With r2SCAN+rVV10, we obtain for the (113) surface of In2SbAs (P-4m2) a surface energy of 0.68 J/m².